Simulation summary

| compound | case | theory | remark | mean energy of the lowest Ti d level in the conduction band (above the valence band edge) [eV] | bottom of the lowest Ti d level in the conduction band (above the valence band edge) [eV] | top of the lowest Ti d level in the conduction band (above the valence band edge) [eV] | filling of the lowest Ti d level in the conduction band [%] | share on Ti of the lowest Ti d level in the conduction band [%] |
|---|---|---|---|---|---|---|---|---|
| c-Ge (Fd-3m) at a substitutional Ti doping level of 6.8×10²⁰ cm⁻³ (atomic fraction 1.56%) | periodically doped with neutral impurities, r2SCAN cell parameters from before doping, excluding SOC, CB edge read at the L point | HSE06 on r²SCAN geometries | not checked against measurements | 1.21 | 1.18 | 1.31 | 0.0 | 56 |